First-principles data

When MnO4W (P-1, No. 2) is calculated with HISS (remark: not the ground state), the net moment is 0.83 μB/atom.
When Cs$_2$SrMnI$_4$Br$_2$ (No. 139) is calculated with TASK, the net moment is 0.50 μB/atom.
We ran DFT (LDA) on Ag$_2$FeBr$_4$ (No. 65) and found that its net moment is 0.57 μB/atom.
When Cs$_2$MoOBr$_5$ (No. 107) (+1.5% isotropic strain within the (001) plane) is calculated with DFT-HSE06, the net moment is 0.11 μB/atom.
We ran MS1 on FePtNi (I4mm) (+2.4% biaxial strain in the (110) plane) and found that its net moment is 1.35 μB/atom.
We ran DFT-HSE06 on L12 PtNi3 (Pm-3m) (-1% biaxial strain in the (110) plane) (remark: doubtful: the cell isn't fully relaxed) and found that its net moment is 0.83 μB/atom. Experiment gives unstrained PtNi3 (Cu3Au type (L1_2), ordered, Pm-3m) a saturation moment per atom of 0.38 μB (annealed, ordered; extrapolated to 0 K).
When MnPt2Ni2 (C2/m) is calculated with DFT-PBEsol (remark: not the ground state), the net moment is 0.98 μB/atom.
When CoSn2I6 (C2/m) (on the lattice of CoPb2I6) is calculated with PBEsol+SOC, the net moment is 0.33 μB/atom.
We ran HISS on Mg$_4$Sc$_4$CoNi (No. 65) and found that its net moment is 0.20 μB/atom.
When Ti$_3$Cu$_4$ (No. 139) is calculated with rev-vdW-DF2, the net moment is 0.05 μB/atom.
When TaVCo$_2$Sb$_2$ (No. 115) is calculated with TM, the net moment is 0.33 μB/atom.
We ran DFT (LDA) on D019 Fe$_3$Ga (No. 194) and found that its net moment is 1.31 μB/atom.
We ran DFT-r2SCAN on trigonal Bi$_2$CeLi$_3$ (P$\bar{3}$m1, #164) and found that its net moment is 0.17 μB/atom.
We ran rev-vdW-DF2 on CdMnSn (No. 129) (remark: not the ground state) and found that its net moment is 0.00 μB/atom.
When La$_3$FeNiAu$_2$ (No. 8) is calculated with DFT-PBEsol (remark: not the ground state), the net moment is 0.24 μB/atom.
When ordered MnIn$_{0.5}$Al$_{0.5}$ (No. 123) (cell parameters taken from Mn$_2$InGa) is calculated with AM05, the net moment is 1.22 μB/atom.
When elpasolite Cs$_2$NaFeCl$_6$ (shear strain of +0.75% between the [001] and [110] directions) is calculated with B1WC, the net moment is 0.50 μB/atom.
We ran optB88-vdW on La$_2$Fe$_2$O$_3$S$_2$ (No. 139) and found that its net moment is 0.82 μB/atom.
When Mg2ZnY2Mn (I4mm) is calculated with DFT-HSE06, the net moment is 0.67 μB/atom.
We ran PBEsol+SOC on MoVTe$_4$ (No. 187) and found that its net moment is 0.15 μB/atom.
When Cu2Sb-type MnAlGe is calculated with DFT-HSE06, the net moment is 1.19 μB/atom. In the lab, it shows a saturation moment per atom of 0.567 μB (Cu2Sb type, spontaneous moment).
We ran WC on Co$_5$Pd (No. 164) (at a pressure of 10 GPa) and found that its net moment is 1.42 μB/atom.
When Mo2InGaO8 (Imm2) is calculated with DFT (LDA), the net moment is 0.10 μB/atom.
When CoNi$_2$In$_3$ (No. 123) is calculated with PBEsol+SOC, the net moment is 0.11 μB/atom.